Calculated properties

optB88-vdW//r2SCAN+rVV10 run on amorphous SiO2 with 4.1×10¹⁴ OH/cm², reaction O-H* + RuO4 → O-RuO3(OH)* at a full inhibitor layer of butyltrihydroxysilane (bound by Si(nBu)(OH)3 + H* → SiC4H11O2* + H2O; 2.8 per nm²), 1.45 nm² of surface per supercell (remark: not checked against measurements; one patch of a glass that a learned potential made; the slab has a lower form) finished: transition-state energy referenced to the reactants at infinite separation = 0.99 eV, ΔE‡ (from the adsorbed state) = 1.50 eV, change in transition-state energy on inhibition, inhibited minus uninhibited, most favourable site on each surface = 0.46 eV, energy of the adsorbed products relative to the separated reactants = 0.78 eV